Computed values

At the SevenNet-0 (machine-learned potential) level, Li6CaCl8 (space group Fm-3m) shows a min. optical phonon freq. at Γ (imag. as negative) of 82.39 cm^-1.

At the PBEsol level, wurtzite cadmium sulfide (space group P63mc, hexagonal) (+3% [11-20] uniaxial strain) shows a lattice constant a of 4.104 Å, a length of lattice vector c of 6.651 Å, a density ρ of 4.841 g/cc, an avg. NN distance rNN of 2.520 Å, a minimum first-shell distance around Cd of 2.520 Å and a longest Cd bond length in the first coordination shell of 2.529 Å. When unstrained CdS (P63mc) is measured, the density is 4.82 g/cm³ (300 K). When unstrained CdS (hexagonal, P63mc) is measured, a = 4.136, c = 6.713 Å.

At the vdW-DF level, TiCoPt3Si10 (space group R3m, rhombohedral) shows a DOS within ~0.4 eV of EF of 0.304 states/eV per atom.

According to PBEsol, M'-lutetium tantalate has a CBM effective mass of 1.88 m0.

According to HSE06@PBE, a 2D sheet of Hf4PtS8TeSe (remark: doubtful: the k-points may have missed a band edge, or a crossing of bands) has an electron affinity χ of 4.7 eV.

According to PBEsol, Mg2ZrTiO6 (space group Amm2, orthorhombic) (remark: doubtful) has a directionally averaged hole effective mass (harmonic mean) of 1.583 m0.

At the LDA level, cubic cesium lead bromide (remark: doubtful) shows a ΔE relative to I4/mcm of 34.07 meV per atom.

According to vdW-DF2, AlCu (space group P-6m2, hexagonal) (under biaxial strain of +0.8% in the (0001) plane) has a DOS within ~0.2 eV of EF of 0.284 states/eV per atom, a strain energy per atom of 0.682 meV per atom and a mean in-plane stress σ∥ (positive = tensile) of 0.815 GPa.